Calculated properties

Formula; Space group; Case; Theory; Result
ordered Mg0.75Cd0.25S; P-43m; gallium substitutional on cadmium, sublattice concentration 1/8; DFT (PBEsol); substitution energy 1.13 eV
AuLiS2(100) surface; C2/m; film 10.1 angstroms in thickness; DFT (PBEsol); ionization potential 5.83 eV